Cr2Mn3Ga in P-3m1
functional: r²SCAN
net magnetization: 0.8 μB per atom

(11-20) LaMg3Ga2 surface in P6/mmm
functional: r²SCAN
surface energy γ: 0.9 J/m^2

AlB2-type MgB2
functional: r²SCAN
rms Fermi velocity: 9.22 10⁵ m/s
plasma energy along the a direction: 7.30 eV
ωp (E ∥ b): 7.30 eV
unscreened plasma frequency along c: 6.77 eV

Gd3Ir7B2 in R-3m
functional: r²SCAN
formation energy: -0.8 eV atom⁻¹

Hf2Mo2C3 in C2/m
functional: r²SCAN
bulk modulus B0: 223 GPa

Cu3HfTe4 in Pmc21
functional: rev-vdW-DF2
calculated energy band gap: 0.0 eV

(111) Pd2Cu5Ga surface in P4/mmm
functional: r²SCAN
surface energy γ: 1.6 J/m^2

CsNaHfTe3 in C2/c
functional: Boltzmann equation in r2SCAN
off-diagonal share of the lattice thermal conductivity at room temperature from r2SCAN Boltzmann transport: 22.00 %
ratio of κL in the most conductive direction to that in the least conductive at room temperature (Boltzmann transport, r²SCAN): 2.34
κ_lat along the lowest-conductivity axis (T = 300 K, BTE, r²SCAN): 0.28 W/mK
r2SCAN Boltzmann-equation mean phonon linewidth relative to frequency at room temperature: 5.00 %
κl,avg (300 K, phonon BTE, r2SCAN): 0.42 W/mK
r2SCAN orientationally averaged lattice thermal conductivity κ_lat for 20 nm grains at room temperature: 0.33 W/mK

BaBiSb in P21/m
functional: r²SCAN
spectral width of the hyperbolic region: 0.00 eV
C*ab: 3
lightness L*: 76
CIELAB a*: 0.00
b* value: 3
solar-weighted absorptance of a planar surface: 50 %

Mn5Co6Al in Cmmm
functional: r²SCAN
maximum atomic magnetic moment μ_max: 2.97 μB
volume magnetization μ0M: 1.70 T
magnitude of the spin polarization at the Fermi level: 94 %
energy by which FM order is favored over the best competing order: 34 meV per magnetic atom

Ca2GdRuO6 in P21/c
functional: r²SCAN
D_calc: 5.58 g cm⁻³
decomposition energy ΔEd (compound minus competing phases): 19 meV per atom
cohesive energy: 5.83 eV atom⁻¹

PrLuO3 perovskite
functional: r2SCAN+rVV10
D_calc: 8.41 g cm⁻³
decomposition energy ΔEd (compound minus competing phases): -11 meV per atom

Ni5Os2 in C2/c, (201) surface, no spin
functional: r²SCAN
vacuum work function: 5.3 eV

NiIn2GeO6 in P21/c
functional: r2SCAN+U
D_calc: 7.24 g cm⁻³
decomposition energy ΔEd (compound minus competing phases): 51 meV per atom

Mg2HfZr2 in I4/mmm
functional: r²SCAN
bulk modulus B0: 68 GPa

AgBiW2O8 in C2/m, gap: HSE06, wavelength: 589, thickness: 500
functional: an independent-particle absorption spectrum with spin-orbit coupling (r2SCAN, with HSE06's shift)
calculated blueshift of the optical absorption onset from the electronic band gap, spin–orbit effects included: 0.15 eV
refractive index n at 589 nm (with SOC): 2.38
optical birefringence at λ = 589 nm with spin-orbit interaction: 0.135